DFT results

formula, case, theory, remark, per-cell infrared absorption intensity for light polarized normal to the surface [km/mol]
α-cristobalite SiO2(101) surface with 4.9 single silanol groups per nm², "band of the bend of OH bonded to Si (mixed with the Si-O stretch of O bonded to Mg and Si; one mode per cell) at the reacting site after the step O-SiMe3* + MgCp2 → O-Mg(C5H5)* + Si(C5H5)Me3 (earlier: SiMe3(NMe2) binds at O-H and loses NMe2 as HNMe2), 1.6 nm² cell", rev-vdW-DF2, not checked against measurements; the product may have lower forms, 61